We ran r²SCAN on C2TaW [R-3m] and found that its formation enthalpy is -0.20 eV per atom. When O4PtV [I41md] is calculated with r2SCAN+rVV10, the calculated electronic band gap is 0.72 eV. When Rh2SnTe [P21/m] is calculated with HSE, the calculated electronic band gap is 0.00 eV. We ran r²SCAN on a (10-11)-oriented surface of La3S7Ta [P63] and found that its surface energy σ is 0.54 J/m^2. When MgTlAs [P4/nmm] is calculated with r²SCAN, the magnetic moment is 0.00 Bohr magnetons per atom. When AlCa4Ga7O16 [Pm] is calculated with r²SCAN, the formation enthalpy is -2.56 eV per atom. We ran r2SCAN+rVV10 on CaSnSe2 [R-3m] and found that its calculated electronic band gap is 1.21 eV. When a (10-11)-oriented surface of 211 MAX phase AlCV2 is calculated with r²SCAN, the surface energy σ is 2.53 J/m^2.